First-principles data

## HfO₂ (amorphous, bare surface), reaction Ru(tmm)(CO)3 → Ru(tmm)(CO)2* + CO (Ru(tmm)(CO)3 = tricarbonyl(trimethylenemethane)ruthenium) at a full inhibitor layer of aniline (bound by aniline → C6H6N* + H*; 1.7 per nm²), less one molecule per cell,, surface cell area 1.19 nm², p = 10 Pa
transition-state theory on ωB97M-V//r2SCAN+rVV10 results
remark: not checked against measurements; one patch of a glass that a learned potential made; the reference layer relaxed to a lower form; with estimated vibrations
Arrhenius activation energy at 250 °C, relative to the adsorbed state: 1.17 eV
decadic logarithm of the rate coefficient in s⁻¹ for reaction out of the adsorbed state at 250 °C: 1.8
log10(k_rev/s⁻¹) at 250 °C: 8.2
Arrhenius activation energy for product desorption into the gas phase at 250 °C: 0.33 eV
base-10 logarithm of the product desorption rate constant in s⁻¹ at 250 °C: 11.8
log10 of the reactive sticking probability at 250 °C: -5.7